{"formula": "wurtzite-structure AlN containing 25 at.% calcium and 25 at.% tin relative to total cations", "case": "unstressed, disorder represented by a single Al24Ca12Sn12N48 quasirandom cell", "xc": "r²SCAN+rVV10", "remark": "this method missed its lab check", "optical permittivity perpendicular to c": 5.33, "optical permittivity along c": 5.54}
{"formula": "Y-doped wurtzite ZnO with Y on 12.5% of cation sites and charge-compensating vacancies on 6.25% of cation sites", "case": "unstressed, disorder represented by a single Zn39Y6O48 quasirandom cell", "xc": "DFT (LDA)", "remark": "the same calculation in r2SCAN+rVV10 missed its lab check", "optical permittivity perpendicular to c": 4.62, "optical permittivity along c": 4.71}
{"formula": "wurtzite-structure Al0.67Sc0.33N containing 4.17 at.% calcium and 4.17 at.% hafnium relative to total cations", "case": "unstressed, disorder represented by a single Al28Sc16Hf2Ca2N48 quasirandom cell", "xc": "DFT-HSE06", "remark": "the same calculation in r2SCAN+rVV10 missed its lab check", "optical permittivity perpendicular to c": 4.86, "optical permittivity along c": 5.10}
{"formula": "Sc-doped wurtzite Zn0.67Mg0.33O with Sc on 12.5% of cation sites and charge-compensating vacancies on 6.25% of cation sites", "case": "unstressed, disorder represented by a single Zn23Mg16Sc6O48 quasirandom cell", "xc": "DFT-PBEsol", "remark": "the same calculation in r2SCAN+rVV10 missed its lab check", "optical permittivity perpendicular to c": 3.85, "optical permittivity along c": 3.93}
{"formula": "wurtzite-structure ZnO containing 8.33 at.% sodium and 8.33 at.% scandium relative to total cations", "case": "unstressed, disorder represented by a single Zn40Na4Sc4O48 quasirandom cell", "xc": "DFT-r2SCAN", "remark": "the same calculation in r2SCAN+rVV10 missed its lab check", "optical permittivity perpendicular to c": 4.06, "optical permittivity along c": 4.11}
{"formula": "wurtzite ZnO with Cd on 25% of the cation sites", "case": "(0001) film at -3% biaxial strain, one quasi-random Zn36Cd12O48 cell", "xc": "r²SCAN+rVV10", "remark": "this method missed its lab check", "optical permittivity perpendicular to c": 5.07, "optical permittivity along c": 5.28}
{"formula": "Cd-substituted wurtzite ZnO (8.33% cation-site substitution)", "case": "(0001) film, +2% biaxial strain, one Zn44Cd4O48 SQS", "xc": "DFT-PBEsol", "remark": "the same calculation in r2SCAN+rVV10 missed its lab check; the gap is narrow, which makes responses unsure", "optical permittivity perpendicular to c": 5.70, "optical permittivity along c": 5.60}